compound	symmetry	case	functional	calculated E_gap [eV]
C8H8ClNO6	P-1	at 6 GPa	r2SCAN+rVV10	2.4